DFT results

crystal, symmetry, system, method, remark, result
"dehydrated a-SiO₂ surface carrying free OH groups (1.4 per nm²) alongside strained, exposed Si atoms", -, "surface Si atom (bonded to 3 O, and to Cl of the adsorbate; 1.5 Å below the adsorbate-free surface's top heavy atom) beside reacted Si2Cl6 (split into Cl5Si2 (on O) and Cl (on Si)), coverage 0.69 × 10¹⁴ cm⁻²", HSE06 ΔSCF on r2SCAN+rVV10 geometries, "its lab check passed, but had no case like this; one small patch, and a learned potential made the glass; the surface is metastable, as it has a lower form; other products may be lower", "core-level Si 2p3/2 binding energy (from the vacuum level of the adsorbate-free surface, calibrated to one measured line) 109.12 eV; core-level Si 2p3/2 binding-energy shift (relative to the substrate's own line) 0.27 eV"
monoclinic hafnium oxide, P2₁/c, "vacant hafnium site, μ_tot(q = 0) = 0 μB, μ_tot(q = -1) = 1 μB", DD-r2SCAN, "a lower electronic state was found; the carrier changes its orbital on the way; one vibration describes it poorly; such barriers missed their lab check, and real ones can be far lower", Marcus capture barrier (electron capture at charge 0) 0.07 eV
Si(001)-(2×1)-H surface, -, "reaction SiHCl3(g) + H* → SiHCl2* + HCl(g) (exchange with a surface group; the two bonds swap partners) at a surface Ge atom next to Ge, surface cell area 2.36 nm²", transition-state theory on RPBE//r2SCAN+rVV10, not checked against measurements, "log10 of the rate of crossing the barrier in s⁻¹ (from the gas at 1 Torr, per free site, 400 °C) -16.5; log10 of the rate of crossing the barrier in s⁻¹ (from the gas at 1 Torr, per free site, 600 °C) -12.1; log10 of the rate of crossing the barrier in s⁻¹ (from the gas at 1 Torr, per free site, 800 °C) -9.4; log10 of the rate of crossing the barrier in s⁻¹ (from the gas at 1 Torr, per free site, 1000 °C) -7.4"
Mo(321) with adsorbed CH₂C(O)CHC(C)O, -, -, rev-vdW-DF2, -, shortest bond from adsorbate C to surface Mo 2.08 Å; shortest bond from adsorbate O to surface Mo 1.99 Å; longest C-C bond length within the adsorbate 1.46 Å; longest C-O bond length within the adsorbate 1.39 Å
Si(111) whose top-layer Si atoms each carry one Cl, -, "etch step (*Si)3SiCl + Cl2(g) → (*Si)2SiCl2 + *SiCl (Cl2 breaking the Si-Si back bond), surface unit cell of 1.15 nm²", r2SCAN+rVV10, "not checked against measurements; a ligand bridges two atoms, which the equation doesn't show", reaction energy (from the separated reactants to the product) 0.97 eV
zinc-blende indium phosphide, -, "gadolinium at the indium position, uncharged defects, concentration 1×10^20 cm^-3", PBEsol (partly with r2SCAN force constants) + T-matrix and Boltzmann transport, the same calculation in r2SCAN missed its lab check, lattice thermal conductivity at 200 K 27.0 W/(m K); lattice thermal conductivity at 400 K 15.0 W/(m K); lattice thermal conductivity at 600 K 10.2 W/(m K)
bare TiN(100), -, "reaction RuCp2 → C10H9Ru* + H* (by C-H scission, with the H going to the surface's N; RuCp2 = bis(cyclopentadienyl)ruthenium) at a full inhibitor layer of butylphosphonic acid (bound by BuPO3H2 → PC4H10O3* + ½ H2; 5.6 per nm²), 1.78 nm² cell", r2SCAN+rVV10, "not checked against measurements; a surface atom is drawn up, over an unknown barrier; from a constrained structure, not a true saddle", "transition-state energy (relative to the separated reactants) 14.27 eV; shift of the transition-state energy by the inhibitor (inhibited less uninhibited surface, each at its best site) 14.04 eV"
a-InGaZnO (In:Ga:Zn = 2:1:3) with one O atom replaced by N, -, "oxygen position formerly bound to one zinc (1.89 Å) and two indium atoms (2.05, 2.12 Å)", DD-PBE0, "a learned potential made the glass; not checked against measurements, and a related check on crystals missed; a single hole may be bound too weakly; one site in one model", transition level below conduction band (+1/0) 0.78 eV; transition level below conduction band (0/-1) 0.27 eV; transition level above valence band (+1/0) 2.02 eV; transition level above valence band (0/-1) 2.54 eV
IGZO, P2/m, "platinum at the gallium position, cation-ordered cell, M = 1 μB at charge 0, M = 0 μB at charge -1", HISS, such values missed their lab check, emission width at 0 K (hole capture at charge -1) 0.47 eV
aqueous Si–N hydrolysis of the Si(OH)₃-NH₂ cluster model of SiN_x with water as the attacking species, -, associative reaction in pure water with 3 more waters included explicitly, ωB97M-V/SMD//B3LYP-D4, this method missed its lab check; ωB97M-V's Si-N barriers are far below those from measured etch rates, gas-phase electronic part of the Gibbs energy barrier at 25 °C 1.0 kJ/mol; continuum solvation part of the Gibbs energy barrier at 25 °C 0.6 kJ/mol; zero-point part of the Gibbs energy barrier at 25 °C 7.3 kJ/mol; thermal enthalpy part of the Gibbs energy barrier at 25 °C -4.2 kJ/mol; entropic (-TΔS) part of the Gibbs energy barrier at 25 °C 49.2 kJ/mol
AuCu I, -, r2SCAN-relaxed structure, r2SCAN, the lattice has imaginary phonons at 295 K in one or more functionals, ballistic conductance per area (across the (001) plane) 0.875 ×10¹⁵ S/m²; ballistic conductance per area (across the (100) plane) 0.997 ×10¹⁵ S/m²; ballistic conductance per area (across the (110) plane) 0.943 ×10¹⁵ S/m²; ballistic conductance per area (across the (101) plane) 0.916 ×10¹⁵ S/m²; ballistic conductance per area (across the (111) plane) 0.963 ×10¹⁵ S/m²
elementary step CHCHCHCHC* + O* → CHCHCCHC* + OH* on Co(0001), -, -, harmonic transition-state theory on optB88-vdW//rev-vdW-DF2, the same calculation in rev-vdW-DF2 missed its lab check on barriers, "log10 of the forward rate constant in s⁻¹ (200 °C, per site at unit coverages) -0.8; log10 of the forward rate constant in s⁻¹ (300 °C, per site at unit coverages) 1.6; log10 of the forward rate constant in s⁻¹ (400 °C, per site at unit coverages) 3.4; log10 of the backward rate constant in s⁻¹ (300 °C, per site at unit coverages) 4.9"
N_2O≡Si dangling bond near the Si(001)/Si₄O₅N₂ interface, -, "1.9 Å into the amorphous Si4O5N2 from interface 1, total charge 0, reaction: Si-H + HF → Si-F + H2", HSE06, one path at one site in one model; not checked against measurements, energy of the initial state relative to the neutral passivated site alone and HF in the gas -0.24 eV; energy of the transition state relative to the neutral passivated site alone and HF in the gas 1.51 eV; energy of the final state relative to the neutral passivated site alone and HF in the gas -1.17 eV; reaction energy from separated reactants to separated products -1.17 eV
interstitially incorporated Ru in amorphous In₂O₃, -, "in charge state +4, EF = (E_VBM + E_CBM)/2, averaged over the most favourable site per cell", r2SCAN+rVV10 on r2SCAN geometries, not checked against measurements; a learned potential made the glass; charge or spin leaves the guest in some cells; an electronic state is unsure, solution energy (against bulk Ru) -2.22 eV; solution energy (against a free Ru atom) -8.89 eV
gaseous AlCl(OH2), -, name: aquachloroaluminium, r2SCAN-D4//ωB97X-D3(BJ), not checked against measurements, vertical ionization energy 8.11 eV; adiabatic ionization energy 7.30 eV; adiabatic electron affinity (the anion is in loosely held pieces) 0.41 eV; anion vertical detachment energy (the anion is in loosely held pieces) 0.87 eV
"Gd,Nb co-doped antipolar orthorhombic Pbca HfO₂ with 6.25% Gd and 6.25% Nb on the cation sites", -, "unstressed, disorder represented by a single Hf₂₈Gd₂Nb₂O₆₄ quasirandom cell", HSE06 on r2SCAN+rVV10 geometries, not checked against measurements; 4f levels left out, calculated band gap (counting any defect levels) 4.69 eV
Ru monomer on Ta(110) with a quarter of the first-layer atoms replaced by Al, -, -, RPBE, not checked against measurements; the added element's arrangement is assumed, hopping diffusion barrier in the easiest direction 1.042 eV; barrier for exchange with a surface atom 1.251 eV
gaseous BCl3(NH3)⁺, -, "doublet, cation of: amminetrichloroboron", ωB97X-D3(BJ), -, highest Hirshfeld spin population on one Cl atom 0.49; Hirshfeld spin population on the ammine ligand 0.00
bromellite (beryllium oxide), -, antimony at the beryllium position, HSE06, -, "distance from the Sb atom to its nearest neighbour, O (charge 0) 2.06 Å; displacement of the Sb atom from the lattice site (charge 0) 0.21 Å; distance from the Sb atom to its nearest neighbour, O (charge -1) 2.09 Å; displacement of the Sb atom from the lattice site (charge -1) 0.29 Å; distance from the Sb atom to its nearest neighbour, O (charge -2) 2.10 Å; displacement of the Sb atom from the lattice site (charge -2) 0.33 Å"
trimolybdenum silicide, Pm-3n, "substrate-free layer, 0.43 nm thick, parallel to the (100) plane, 3 atomic planes, Mo/Si termination top and bottom", r2SCAN, "this method missed its lab check on elements' work functions; magnetic here, unlike the bulk, perhaps spuriously", work function 4.64 eV
"Cu2O(100) with 5.6 bridging OH per nm² (a model of copper's native oxide), carrying the product of O-H* + RuO4 → O-RuO3(OH)*", -, "H2 adsorbed, 1.43 nm² cell, gas at 10 Pa", transition-state theory on rev-vdW-DF2//r2SCAN+rVV10, not checked against measurements; the precursor's own reaction is doubtful, "log10 of the equilibrium fractional coverage by the intact molecule, ignoring reactions (250 °C) -7.9"
amorphous In-Ga-O with In:Ga = 1:1, -, "In atom (bonded to 7 O; 3.31 Å from the defect) at interstitial H (charge -1; as H on metal; nearest metals Ga at 1.7 Å, In at 2.0 Å, Ga at 2.7 Å, In at 3.3 Å and In at 3.3 Å)", LAK on r2SCAN geometries, "such values missed their lab check, which had only other elements; a learned potential made the glass; usually not the lowest form at this charge", quadrupole coupling C_Q of ¹¹⁵In -160 MHz
4H-silicon carbide, -, "silicon self-interstitial, M_tot = 0 μ_B at q = +4, M_tot = 1 μ_B at q = +3, metastable state at q = +3", HISS, one charge is never the lowest (negative U); an unsure charge correction, mass-weighted displacement ΔQ between the charge states (+4/+3) 0.69 amu^½ Å; largest displacement of an atom between the charge states (+4/+3) 0.06 Å
gas-phase dissociative electron attachment e⁻ + Ta(OEt)5 → Ta(OEt)4 + OEt⁻, -, -, B2GP-PLYP-D3(BJ)//ωB97X-D3(BJ), not checked against measurements, thermochemical threshold energy at 0 K 3.02 eV
the reaction Ru(C2H5)Cp(CO)2* + H* → Ru(C2H5)(CO)2* + CpH* on Ru(0001), -, -, harmonic transition-state theory on RPBE//rev-vdW-DF2, "only an estimate, as no saddle converged", "log10 of the forward rate constant in s⁻¹ (200 °C, per site at unit coverages) 2.0; log10 of the forward rate constant in s⁻¹ (300 °C, per site at unit coverages) 4.2; log10 of the forward rate constant in s⁻¹ (400 °C, per site at unit coverages) 5.8; log10 of the backward rate constant in s⁻¹ (300 °C, per site at unit coverages) -2.8"
the gas-phase dissociative ionization e⁻ + SiBr(NMe2) → Si(NMe2)⁺ + Br + 2 e⁻, -, -, B2GP-PLYP-D3(BJ)//ωB97X-D3(BJ), not checked against measurements, thermochemical threshold energy at 0 K 10.12 eV
surface reaction SiFI₂* → SiFI* + I* on the Si-terminated PtSi(011) surface (axes b < a < c), -, -, optB88-vdW//rev-vdW-DF2, not checked against measurements, reaction energy (each species adsorbed separately) -0.43 eV
180° wall with an (010) wall plane in the polar o-phase (Pca2_1) of ZrO₂, -, with the tetragonal pattern kept and the polar layers in register, r2SCAN, not checked against measurements, change in polarization across the wall (with oxygen crossing the cation plane) 135.9 μC/cm²
diamond (carbon), -, "interstitial chlorine atom, +1 charge state, 1 × 10²⁰ defects per cm³, at 300 K within the relaxation time approximation, excluding scattering by free carriers", HSE06 (partly with r2SCAN force constants) + T-matrix and Boltzmann transport, "the same calculation in r2SCAN missed its lab check on dopants that give free carriers; from a small supercell, whose images affect the defect strongly", phonon frequency (below which 50% of the heat is carried) 4.4 THz; phonon mean free path (below which 50% of the heat is carried) 2300 nm
gallium phosphide, F-43m, "Ca_Ga at the (110) APB, after in-plane rigid-body translation from the ideal structure, charge state -1, relative to the same site in the bulk", HSE06 on r2SCAN geometries (VASP), not checked against measurements; the reference site may not be converged, "site energy (0.9 Å from the fault's middle, beside 3 P and 1 Ga) 0.464 eV; site energy (2.9 Å from the fault's middle, beside 4 P) -0.340 eV"
interstitial H near the interface of amorphous SiO2 on amorphous InGaZnO4, -, "1.9 Å into the amorphous InGaZnO4 from interface 2, bonded to 1 O at charge +1, bonded to 1 O at charge -1", HSE06, "one site in one model; the H stays a proton, with its electrons on the stack's own atoms", "net spin moment (charge state 0) 1 μB; length of the H atom's shortest bond, to O (charge state 0) 0.995 Å; intrinsic atomic orbital (IAO) charge of the H atom (charge state 0) 0.39 e; largest Hirshfeld spin of one atom, on Ga (charge state 0) 0.31 μB"
adsorbate-free Rh (111) facet, -, "N atom (bonded to 2 C and Sn, and to Rh of the surface; one of 2 alike) of intact adsorbed Sn(NMe2)4, coverage 1.01 × 10¹⁴ cm⁻²", r2SCAN ΔSCF on r2SCAN+rVV10 geometries, "not checked against measurements; partly dissociated, with a bond stretched by over 18%; at best metastable, as a reacted form is lower", "core-level N 1s binding-energy shift (relative to N bonded to 2 C and Sn in gaseous Sn(NMe2)4, after adding the adsorbate-free surface's work function) -0.68 eV; initial-state part of the N 1s shift (relative to N bonded to 2 C and Sn in gaseous Sn(NMe2)4, after adding the adsorbate-free surface's work function) 1.99 eV; final-state (screening) part of the N 1s shift (relative to N bonded to 2 C and Sn in gaseous Sn(NMe2)4, after adding the adsorbate-free surface's work function) -2.67 eV"